Calculated properties

Formula & Space group & Case & Functional & Remark & Result \\
\hline
perovskite SrHfO$_{3}$ with 1 Y substituting for Hf and 1 H interstitial per 8 formula units & - & lowest arrangement found, stress-free, space group P1, pseudocubic axes a ≤ b ≤ c & DFT (LDA) & the same calculation in r2SCAN+rVV10 missed its lab check & Δε$_{soft}$/ε$_{ion}$ along b 0.10 \\
α-quartz SiO2(10-10) with 7.6 vicinal silanols per nm² & - & band of the antisymmetric Si-C stretch of CH3 bonded to Si (mixed with the rock of CH3 bonded to Si; one mode per cell) at the reacting site after the step O-H* + SiMe3(NMe2) → O-SiMe3* + HNMe2, 1.3 nm² cell & rev-vdW-DF2 & not checked against measurements; the product may have lower forms; less sure, as it couples to atoms that were held & infrared intensity I$_{⊥}$ (per cell, field perpendicular to the surface plane) 0.0 km/mol \\
TaCl5 adsorbed on hydroxylated bixbyite In2O3(111), with 3.4 bridging OH per nm² & - & coverage 0.56 per nm², intact & HSE06-D3//r2SCAN+rVV10 & not checked against measurements; a bond of the surface opens & adsorption energy, defined as E(adsorbate/surface) − E(surface) − E(free adsorbate) -3.51 eV \\
monoclinic HfO$_{2}$ & - & complex of substitutional Nb on the Hf site and substitutional Si on the Hf site, net spin 1 μB at charge 0 and 2 μB at charge -1, in a metastable form at charge 0 & DFT (r2SCAN) & such barriers missed their lab check, and real ones can be far lower & activation barrier for capture of an electron at charge 0, Marcus model 0.01 eV \\
Si$_{2}$Cl$_{6}$* dissociation to SiCl$_{2}$SiCl$_{3}$* and Cl* on the Co/Si-terminated CoSi(100) surface at a preadsorbed CO coverage of 3.4 nm⁻² & - & 1.17 nm² cell & harmonic transition-state theory on r2SCAN+rVV10//rev-vdW-DF2 & the same calculation in rev-vdW-DF2 missed its lab check on clean surfaces' barriers; any barrier to entering the layer is left out; the slab's lower magnetic state isn't used; may be too fast, as any rise to the separated fragments isn't counted & log10 of the reactive sticking probability at 300 °C, assuming no blocking by the layer 0.0 \\
wurtzite AlN & P63mc & Ca on Al's site next to Zn on Al's site, charge 0, spin 1, about C1 symmetry, nucleus: N with 3 Al at 1.90 to 1.94 Å and 1 Ca at 2.23 Å, with the most spin & r2SCAN on HSE06 geometries & - & e²Qq/h (¹⁴N) 4.53 MHz; spin density integrated over the atom's Voronoi cell 0.678 electrons \\
gaseous IrCp(C2Me2) & - & name: (2-butyne)(cyclopentadienyl)iridium & G0W0@ωB97X-D3(BJ)//ωB97X-D3(BJ) & not checked against measurements & ionisation energy of occupied level 7, counted from the highest, degenerate levels grouped 11.0 eV; ionisation energy of occupied level 8, counted from the highest, degenerate levels grouped 13.3 eV; ionisation energy of occupied level 9, counted from the highest, degenerate levels grouped 13.5 eV; ionisation energy of occupied level 10, counted from the highest, degenerate levels grouped 14.1 eV; ionisation energy of occupied level 11, counted from the highest, degenerate levels grouped 14.2 eV; ionisation energy of occupied level 12, counted from the highest, degenerate levels grouped 14.5 eV \\
ZrN & Fm$\bar{3}$m, no. 225 & vacancy-assisted La migration, on Zr's site, paired with a vacancy of Zr & RPBE on r2SCAN geometries & not checked against measurements; activation energies built on it missed their lab check & activation energy for migration in three dimensions 3.90 eV; maximum saddle-point energy of the dopant-moving jumps, with the lowest dopant–vacancy pair as zero 3.05 eV \\
H_i in a-In-Ga-Sn-O (In:Ga:Sn = 4:1:1) & - & - & DD-PBE0 & a learned potential made the glass; leaves out levels buried in the valence band & σ(occupied KS H level) over sites, q = -1 0.20 eV \\
amorphous La2Hf2O7 & - & reaction Hf-O + NH3 → Hf-NH2 + H-O of one molecule with one Hf-O bond, at one 2.02 Å bond picked as typical, with the attacked Hf bonded to 6 O, and the leaving O to 2 Hf and 1 La at angles of 104° and 138° to the bond, with the molecule beside it, before it reacts & r2SCAN+rVV10 & a learned potential made the glass; other bonds change too & Bader effective charge of the Hf being attacked 2.60 e; Bader effective charge of the departing O atom -1.34 e; Bader charge q of the N from the incoming molecule -1.33 e; q$_{Bader}$(transferred H) 0.48 e \\
non-crystalline silicon oxycarbide containing 9 atom % C but no H (simulation cell Si$_{42}$C$_{10}$O$_{64}$) & - & reaction Si-C + HBr → Si-Br + H-C of one molecule with one Si-C bond, at one 1.88 Å bond picked for a low transition state, with the attacked Si bonded to 2 O and 2 C, and the leaving C to 4 Si at angles of 87°, 109° and 139° to the bond & rev-vdW-DF2 on r2SCAN+rVV10 geometries & barely checked against measurements; the glass is a bond-switching model; probably about 0.2 eV too low, to judge by coupled cluster on molecules & transition state energy E$_{TS}$ (referenced to the free gas and pristine glass) 1.33 eV; ΔE‡ relative to the molecule's lowest minimum beside the bond 1.77 eV \\
uncovered (110) face of molybdenum & - & band of the Si-Cl stretch of Cl bonded to Si (mixed with the symmetric Mo-Si stretch of Si bonded to Cl and three Mo; one mode per cell) at the reacting site after the step SiH2Cl2 → SiH2Cl* + Cl*, 1.1 nm² cell & DFT-PBEsol & not checked against measurements; the product may have lower forms & infrared intensity I$_{⊥}$ (per cell, field perpendicular to the surface plane) 75 km/mol \\
the reaction SiBrI2* → SiI2* + Br* on Sc/Si-terminated ScSi(010) (axes c < a < b) & - & - & rev-vdW-DF2 & this method missed its lab check; the saddle is mainly another motion than the bond's breaking; a reactant or product has no intact minimum; further bonds break past the saddle & energy barrier for the surface reaction from the adsorbed initial state 0.01 eV \\
Si(100) 2×1 with both atoms of every dimer bearing one Cl & - & etch step (*Si)2(*SiCl)SiCl + Cl(g) → (*Si)2SiCl2 + *SiCl• (Cl• breaking the Si-Si dimer bond; biaxially strained by -2%), 1.14 nm² cell & r2SCAN+rVV10 & not checked against measurements; without the halogen atom's spin-orbit coupling & adsorption energy before reaction (negative if bound) -0.30 eV; reaction energy from the separated reactants to the product -1.38 eV \\
Ta$_{2}$Si & I4/mcm, no. 140 & freestanding [001]-oriented nanowire, 0.85 nm in diameter,, 18 atoms per repeat, as Ta12Si6 & DFT (r2SCAN) & magnetic here, unlike the bulk, perhaps spuriously; functionals differ widely on its moments & largest atomic moment, m$_{max}$ 0.34 μB; lowest signed atom-resolved magnetic moment (positive along the largest moment) -0.13 μB; summed site magnetic moments Σm_i per 18-atom cell 0.65 μB \\
MoOI$_{3}$(ads) → MoOI$_{2}$(ads) + I(ads) on Si-terminated Mo$_{5}$Si$_{3}$(110) & - & - & rev-vdW-DF2 & the barrier may be too low, as DFT didn't follow the whole path & d(Mo–I) at the transition state for the bond being cleaved 3.73 Å; TS imaginary mode frequency with a frozen slab (absolute value) 11 cm^-1; net QTAIM charge on the adsorbate in the transition state -1.32 e; ZPVE correction to the forward barrier height -0.01 eV \\